Calculated properties

Within transition-state theory on ωB97M-V//r²SCAN+rVV10, the reaction [C7H7N]H* + Hf(NMe2)4 → [C7H7N]Hf(NMe2)3* + HNMe2 (Hf(NMe2)4 = tetrakis(dimethylamido)hafnium) at a full inhibitor layer of p-toluidine (bound by toluidine + OH* → C7H8N* + H2O; 4.2 per nm²) on amorphous HfO$_2$ surface with an OH density of 6.7 nm⁻² (1.19 nm² surface unit cell, gas-phase pressure of 10 Pa) (remark: not checked against measurements; from a constrained structure, not a true saddle; one patch of a glass that a learned potential made; with estimated vibrations) is found to have a lg(k/s⁻¹) for the reaction starting from the adsorbed state, 250 °C of -35.1.
Within rev-vdW-DF2//r²SCAN+rVV10, the reaction Mo(PhEt)2 → Mo(PhEt)* + PhEt (with further changes of bonds; Mo(PhEt)2 = bis(ethylbenzene)molybdenum) on dried amorphous SiO2, with strained, exposed Si and 1.4 free OH per nm² (1.45 nm² cell) (remark: not checked against measurements; one patch of a glass that a learned potential made; other bonds change too; the slab has a lower form) is found to have a reaction energy to the adsorbed products, relative to the separated reactants of -0.64 eV, a net reaction energy with reactants and products at infinite separation of -0.06 eV and a desorption energy of the gaseous by-product of 0.58 eV.